Calculated properties

orthorhombic Cr1 Pd6 W1 in Pmm2, orthorhombic was studied in DFT-r2SCAN, where its density ρ equals 12.28 g/cm^3, its mean nearest-neighbor separation equals 2.717 Å, its a-axis lattice constant equals 4.483 Å, its b equals 5.492 Å, its unit cell dimension c equals 4.801 Å and its mean Pd-site bond distance (CN = 12) equals 2.756 Å.
rhombohedral Ba2 Cu3 in R-3m, rhombohedral was studied in DFT-r2SCAN, where its density ρ equals 5.375 g/cm^3, its mean nearest-neighbor separation equals 3.001 Å, its a-axis lattice constant equals 4.458 Å, its unit cell dimension c equals 25.06 Å and its average Cu-site bond length (first coordination sphere) equals 2.929 Å.
cubic Ga2 N1 Ti6 in Fm-3m, cubic was studied in DFT-r2SCAN, where its density ρ equals 5.490 g/cm^3, its mean nearest-neighbor separation equals 2.251 Å, its a-axis lattice constant equals 8.108 Å and its mean N-site bond distance (CN = 6) equals 2.075 Å.
Within r2SCAN+D3(BJ), trigonal Mo2 Se8 Zr1 in P-3m1, trigonal is found to have a density ρ of 4.846 g/cm^3, a mean nearest-neighbor separation of 2.325 Å, an a-axis lattice constant of 7.570 Å, a unit cell dimension c of 6.317 Å and a mean Zr-site bond distance (CN = 6) of 2.642 Å.
Within DFT-HSE06, pyrochlore Bi2Sn2O7 in Fd-3m, cubic (+2% isotropic strain within the (110) plane) is found to have a density ρ of 8.352 g/cm^3, a mean nearest-neighbor separation of 2.133 Å, a shortest bond length from Bi to its first coordination sphere of 2.306 Å, a maximum first-shell bond length around bismuth of 2.648 Å and a lattice strain perpendicular to the (110) planes of -1.636 %.
Within HSE06+D3, rhombohedral Al1 Ga1 S3 in R3m, rhombohedral is found to have a density ρ of 3.446 g/cm^3, a mean nearest-neighbor separation of 2.360 Å, an a-axis lattice constant of 3.489 Å, a unit cell dimension c of 26.46 Å and a mean Al-site bond distance (CN = 6) of 2.444 Å.
Within DFT-r2SCAN, AuTl in Pnma is found to have a density ρ of 13.88 g/cm^3, a mean nearest-neighbor separation of 2.896 Å, an a-axis lattice constant of 8.159 Å, a b of 4.031 Å, a unit cell dimension c of 5.842 Å and an average Tl-site bond length (first coordination sphere) of 3.114 Å.
monoclinic As1 Cs2 Ge1 H1 in P2_1/m, monoclinic was studied in r2SCAN+rVV10, where its density ρ equals 4.468 g/cm^3, its mean nearest-neighbor separation equals 2.339 Å, its a-axis lattice constant equals 6.902 Å, its b equals 4.035 Å, its unit cell dimension c equals 11.23 Å and its conventional unit-cell parameter β equals 99.91 deg.